Within r2SCAN+U+rVV10 with independent particles and r2SCAN+U+rVV10's gap, orthorhombic CuGeO3 [Pmma, no. 51] (on the r2SCAN+U+rVV10 structure) is found to have a high-frequency relative permittivity of 3.92. In experiments on CuGeO3 (Pmma), the electronic permittivity is 3 (along y, axis labelled y in source).